amorphous InGaZnO4 of low density (4.75 g/cm³), In atom (bonded to 4 O; 2.71 Å from the defect) at interstitial H (charge -1; as a hydroxyl; nearest metals Zn at 2.5 Å, In at 2.7 Å, In at 2.7 Å, Ga at 2.9 Å and Ga at 3.6 Å) | r2SCAN (remark: not checked against measurements; a learned potential made the glass; it may ionize in a larger cell; metals trap two of the electrons, and in HSE06 such forms are almost never as stable as charge +1; without the cell's charged background, about 0.2 eV higher per unit of positive charge; with the core hole its sign may differ) | In 1s binding energy shift in the initial-state approximation, relative to the In mean in the pristine film: -0.40 eV | In 1s binding energy shift in the initial-state approximation, relative to the same atom without the defect: -0.49 eV